## germanium-doped Hf0.5Zr0.5O2 in the polar Pca2_1 phase, Ge on 6.25% of cation sites, (001) film at +2% biaxial strain, one quasi-random Hf15Zr15Ge2O64 cell, single domain, axis 1 the long one and 3 along the polarization as counted from fluorite
DFT-PBEsol results
remark: not checked against measurements
stiffness coefficient C11: 189 GPa
stiffness coefficient C22: 341 GPa
stiffness coefficient C33: 333 GPa
stiffness coefficient C23: 116 GPa
stiffness coefficient C13: 57 GPa
stiffness coefficient C12: 62 GPa